Calculated properties

Compound, Symmetry, System, Functional, Remark, Result
an extra O atom in amorphous TaC, -, "mean over cells, no tunneling", r2SCAN + harmonic transition-state theory, "not checked against measurements; the glass itself settled at a site, which makes this unsure; a most stable site has a host atom moved to another place, and a lower one may have been missed; for H in metallic glasses such barriers are mostly above the measured ones; a learned potential made the glass; may be off by several orders of magnitude", log10 of the diffusivity in m²/s (25 °C) -64.8; log10 of the diffusivity in m²/s (100 °C) -53.1; log10 of the diffusivity in m²/s (400 °C) -32.4
copper dialuminide (CuAl₂), I4/mcm, "Cᵢ diffusion, fastest direction: [001]", r2SCAN+rVV10 + harmonic transition-state theory on rescaled r2SCAN geometries and vibrations, not checked against measurements, log10 of the diffusivity in m²/s (100 °C) -17.0; log10 of the diffusivity in m²/s (400 °C) -11.8; log10 of the diffusivity in m²/s (800 °C) -9.5; activation energy of diffusion (Arrhenius slope at 400 °C) 0.85 eV; log10 of the diffusion prefactor D0 in m²/s (400 °C) -5.4
scandium trialuminide (Al₃Sc), Pm3̄m, "Hᵢ diffusion, over-barrier hopping only", r2SCAN+rVV10 + harmonic transition-state theory on rescaled r2SCAN geometries and vibrations, not checked against measurements, log10 of the diffusivity in m²/s (100 °C) -9.1; log10 of the diffusivity in m²/s (400 °C) -8.0; log10 of the diffusivity in m²/s (800 °C) -7.6; activation energy of diffusion (Arrhenius slope at 400 °C) 0.17 eV; log10 of the diffusion prefactor D0 in m²/s (400 °C) -6.8
tantalum carbide (TaC), Fm3̄m, "Clᵢ diffusion, in its equilibrium configuration Cl kicks out a host C atom and occupies its site", r2SCAN + harmonic transition-state theory, "not checked against measurements; the small cell strains the interstitial, raising its energy; the small cell strains the saddle, raising its energy; a lower path may have been missed; most of the impurity would be trapped at vacancies, so a measured diffusivity would be lower", log10 of the diffusivity in m²/s (100 °C) -56.8; log10 of the diffusivity in m²/s (400 °C) -34.8; log10 of the diffusivity in m²/s (800 °C) -24.6; activation energy of diffusion (Arrhenius slope at 400 °C) 3.66 eV; log10 of the diffusion prefactor D0 in m²/s (400 °C) -7.4